Within r2SCAN meta-GGA, an O atom (neighbours Zn at 1.85 Å (which has 3 O), Ga at 1.89 Å (4 O), In at 2.12 Å (3 O); 2.71 Å from the defect) at an O vacancy holding one H (charge +1; as H on metal; the missing O was bonded to 2 In and 1 Zn; nearest metals In at 2.1 Å, Zn at 2.5 Å, In at 2.6 Å, Zn at 2.9 Å and Zn at 3.7 Å) in amorphous InGaZnO4 with a low mass density of 4.75 g cm⁻³ (remark: such values missed their lab check; a learned potential made the glass) is found to have a ¹⁷O quadrupolar coupling constant C_Q of 4.70 MHz and an EFG tensor asymmetry of 0.81.